An O atom (in C2H7O3Ti; bonded to H and Ti; accepting an H bond from O, donating an H bond to O) of the adsorbed product of the step O-Ti(OMe)3* + H2O → O-Ti(OH)(OMe)2* + MeOH (earlier: Ti(OMe)4 monomer binds at O-H and loses OMe as MeOH) on hydroxylated anatase TiO2 (001) facet with 4.7 singly coordinated OH groups per nm² (adsorbed at an areal density of 0.78/nm²) was studied in PBEsol ΔSCF on r2SCAN+rVV10 geometries (remark: not checked against measurements; the real surface's full reconstruction is left out; the product may have lower forms), where its core-level O 1s binding-energy shift (relative to O bonded to 2 H in gaseous H2O) equals -3.20 eV.
Within r2SCAN ΔSCF, an O atom (neighbours Zn at 1.90 Å (which has 4 O), In at 2.09 Å (3 O), In at 2.19 Å (6 O); 3.41 Å from the defect) at an O vacancy with one H 3.6 Å away (charge -1; as H on metal; the missing O was bonded to 3 In; the metals nearest to the vacant site are Ga at 1.7 Å, In at 1.7 Å, In at 2.3 Å, In at 3.1 Å and In at 3.1 Å) in amorphous In-Ga-Zn oxide (In:Ga:Zn = 3:1:1) (remark: not checked against measurements; a learned potential made the glass; it may ionize in a larger cell; metals trap two of the electrons, and in HSE06 such forms are almost never as stable as charge +1; without the cell's charged background, about 0.2 eV higher per unit of positive charge) is found to have a core-level O 1s binding-energy shift (relative to its element's mean in the defect-free film) of -0.75 eV.
Within r2SCAN ΔSCF, an O atom (neighbours Ga at 1.91 Å (which has 4 O), Ga at 1.98 Å (4 O), Zn at 2.03 Å (4 O), In at 2.29 Å (5 O); 3.05 Å from the defect) at an O vacancy (charge +2; the missing O was bonded to 2 In and 2 Zn; nearest metals Zn at 2.2 Å, Zn at 2.2 Å, Ga at 2.7 Å, In at 2.8 Å and In at 2.9 Å) in amorphous phase of In-Ga-Zn-O with 1:1:4 cation stoichiometry (remark: not checked against measurements; a learned potential made the glass; without the cell's charged background, about 0.2 eV higher per unit of positive charge) is found to have a core-level O 1s binding-energy shift (relative to its element's mean in the defect-free film) of 0.79 eV.
An O atom (bonded to N and 2 Hf of the surface) of reacted atomic O (turned into H2NO (with NH2 from the slab, on Hf)) on aminated m-HfO2(001) with 3.8 bridging NH2/nm² and 3.8 bridging OH/nm² (adsorbed at an areal density of 0.95/nm²) was studied in PBEsol ΔSCF on r2SCAN+rVV10 geometries (remark: not checked against measurements; the surface is metastable, as it has a lower form; other products may be lower), where its core-level O 1s binding-energy shift (relative to O bonded to 2 H in gaseous H2O) equals -3.45 eV.
Within PBEsol ΔSCF on HSE06 geometries, an O atom (bonded to 1 Si at 1.69 Å and 2 Hf at 2.13 to 2.19 Å; 5.4 Å from the defect's centre; 3.1 Å into the amorphous HfSiO4 from the interface) at an O vacancy (charge 0; 2.8 Å into the amorphous HfSiO4 from the interface) in a stack of Si(001)–HfSiO4 interface (remark: atoms' shifts narrowly missed their lab check; one small model of the interface; includes a wider rearrangement of the stack; atoms move off their sites) is found to have a core-level O 1s binding-energy shift (relative to the same atom without the defect) of 1.05 eV, an initial-state part of the O 1s shift (relative to the same atom without the defect) of 1.24 eV and a final-state (screening) part of the O 1s shift (relative to the same atom without the defect) of -0.19 eV.
An O atom (bonded to 1 H at 0.96 Å, 1 Zn at 1.96 Å and 2 In at 2.20 to 2.36 Å; bonded to the added H; 3.1 Å into the amorphous InGaZnO4 from the interface) at an O vacancy with added H (charge +3; 2.1 Å into the amorphous InGaZnO4 from the interface) in a stack of amorphous Al2O3 on amorphous InGaZnO4 was studied in PBEsol ΔSCF on HSE06 geometries (remark: atoms' shifts narrowly missed their lab check; one small model of the interface; includes a wider rearrangement of the stack; an unsure alignment; atoms move off their sites; the passivant doesn't stay bonded at the defect), where its core-level O 1s binding-energy shift (relative to the mean line inside the amorphous InGaZnO4 without the defect) equals 2.33 eV, its initial-state part of the O 1s shift (relative to the mean line inside the amorphous InGaZnO4 without the defect) equals 1.49 eV and its final-state (screening) part of the O 1s shift (relative to the mean line inside the amorphous InGaZnO4 without the defect) equals 0.84 eV.
Within r2SCAN ΔSCF, the (Y_Zr + H_i) complex in HfZrO4 (hafnium zirconium oxide) [Pc, #7] (polar orthorhombic phase, Hf and Zr in alternate (001) planes, charge -2, atom: O with 2 Hf at 2.06 to 2.32 Å, 1 Zr at 2.21 Å, 1 Y at 2.22 Å and 3 O at 2.41 to 2.59 Å, 2.2 Å from the defect) (remark: such values missed their lab check) is found to have a core-level O 1s binding-energy shift (relative to the same site in the perfect crystal) of -0.47 eV, a core-level O 1s binding-energy shift (relative to the mean over O's sites in the perfect crystal) of -0.69 eV, an initial-state part of the O 1s shift (relative to the same site in the perfect crystal) of -0.50 eV and a final-state (screening) part of the O 1s shift (relative to the same site in the perfect crystal) of 0.03 eV.
An O atom (bonded to 1 Si at 1.69 Å and 2 Hf at 2.14 to 2.19 Å; 2.7 Å from the defect's centre; 0.1 Å into the monoclinic HfO2 from the interface) at an O vacancy with added N (charge -1; 0.3 Å into the monoclinic HfO2 from the interface) in a stack of (001)-oriented monoclinic HfO2 on amorphous SiO2 was studied in r2SCAN ΔSCF on HSE06 geometries (remark: atoms' shifts narrowly missed their lab check; one small model of the interface), where its core-level O 1s binding-energy shift (relative to the same atom without the defect) equals -0.64 eV.
An O atom (neighbours In at 2.09 Å (which has 4 O), In at 2.11 Å (6 O), In at 2.14 Å (5 O); 2.74 Å from the defect) at interstitial H (charge -1; as H on metal; nearest metals In at 1.7 Å, In at 2.0 Å, In at 3.1 Å, In at 3.5 Å and Ga at 3.7 Å) in amorphous phase of In-Ga-Zn-O with 10:1:1 cation stoichiometry was studied in HSE06 ΔSCF on r2SCAN geometries (remark: not checked against measurements; a learned potential made the glass; usually not the lowest form at this charge; without the cell's charged background, about 0.2 eV higher per unit of positive charge), where its core-level O 1s binding-energy shift (relative to its element's mean in the defect-free film) equals -0.39 eV.
Within HSE06 ΔSCF, an O atom (bonded to 1 Al at 1.77 Å and 2 Zn at 1.88 to 2.02 Å; 2.8 Å from the defect's centre; 0.4 Å into the amorphous Al2O3 from the interface) at an O vacancy (charge 0; 0.1 Å into the amorphous Al2O3 from the interface) in a stack of Al2O3 on InGaZn4O7 (both amorphous) (remark: atoms' shifts narrowly missed their lab check; one small model of the interface; includes a wider rearrangement of the stack) is found to have a core-level O 1s binding-energy shift (relative to the same atom without the defect) of -0.51 eV.
An O atom (in C4H13N2OZr; bonded to H and Zr; accepting an H bond from O) of the adsorbed product of the step O-Zr(NMe2)3* + H2O → O-Zr(NMe2)2(OH)* + HNMe2 (earlier: Zr(NMe2)4 binds at O-H and loses NMe2 as HNMe2) on non-crystalline InGaZnO4 carrying 6.9 OH per nm² of surface (adsorbed at an areal density of 0.86/nm²) was studied in PBEsol ΔSCF on r2SCAN+rVV10 geometries (remark: not checked against measurements; one small patch, and a learned potential made the glass; the surface is metastable, as it has a lower form; the product may have lower forms), where its core-level O 1s binding-energy shift (relative to O bonded to 2 H in gaseous H2O) equals -3.91 eV.
Within PBEsol ΔSCF on r2SCAN+rVV10 geometries, an O atom (in C9H17N2O3Zr; bonded to 2 O) of the adsorbed product of the step O-Zr(C5H5)(NMe2)2* + O3 → O-Zr(NMe2)2(C5H5O3)* (earlier: ZrCp(NMe2)3 binds at O-H and loses NMe2 as HNMe2) on α-cristobalite SiO2(101) with 4.9 single silanols per nm² (coverage 0.61 per nm²) (remark: not checked against measurements; the product may have lower forms; less sure, as electrons probably drifted into a level that the hole pulls down) is found to have a core-level O 1s binding-energy shift (relative to O bonded to 2 O in gaseous O3) of -7.18 eV.
An O atom (neighbours In at 2.17 Å (which has 6 O), In at 2.18 Å (6 O), In at 2.29 Å (6 O), In at 2.37 Å (6 O)) in amorphous In2O3 (defect-free, quenched sample 5) was studied in LAK ΔSCF on r2SCAN geometries (remark: not checked against measurements; a learned potential made the glass), where its core-level O 1s binding-energy shift (relative to its element's mean in the defect-free film) equals -0.60 eV.
Within LAK ΔSCF on r2SCAN geometries, an O atom (neighbours Ga at 1.83 Å (which has 4 O), Ga at 1.85 Å (4 O), Zn at 1.97 Å (4 O)) in amorphous oxide of Ga and Zn in the atomic ratio 2:1 (quenched sample no. 5, free of defects) (remark: not checked against measurements; a learned potential made the glass) is found to have a core-level O 1s binding-energy shift (relative to its element's mean in the defect-free film) of 0.07 eV.
Within PBEsol ΔSCF on HSE06 geometries, an O atom (bonded to 3 Ga at 1.93 to 2.04 Å; 3.7 Å from the defect's centre; 4.0 Å into the amorphous InGa3Zn2O8 from the other interface) at an O vacancy with added 2 H (charge +4; 6.2 Å into the amorphous InGa3Zn2O8 from the interface) in a stack of HfO2 on InGa3Zn2O8 (both amorphous) (remark: atoms' shifts narrowly missed their lab check; one small model of the interface; includes a wider rearrangement of the stack; atoms move off their sites; the passivant doesn't stay bonded at the defect) is found to have a core-level O 1s binding-energy shift (relative to the same atom without the defect) of 0.87 eV, an initial-state part of the O 1s shift (relative to the same atom without the defect) of 1.05 eV and a final-state (screening) part of the O 1s shift (relative to the same atom without the defect) of -0.18 eV.
Within HSE06 ΔSCF on r2SCAN geometries, an O atom (neighbours In at 2.05 Å (which has 6 O), In at 2.19 Å (5 O), In at 2.21 Å (6 O); 3.93 Å from the defect) at an O vacancy holding one H (charge -1; as H on metal; the missing O was bonded to 1 In and 2 Ga; nearest metals Ga at 1.7 Å, Ga at 1.9 Å, In at 2.2 Å, In at 3.2 Å and Ga at 3.5 Å) in amorphous In-Ga oxide (In:Ga = 1:2) (remark: not checked against measurements; a learned potential made the glass; the structure isn't a minimum in HSE06; metals trap two of the electrons, and in HSE06 such forms are almost never as stable as charge +1; without the cell's charged background, about 0.2 eV higher per unit of positive charge) is found to have a core-level O 1s binding-energy shift (relative to its element's mean in the defect-free film) of -1.13 eV.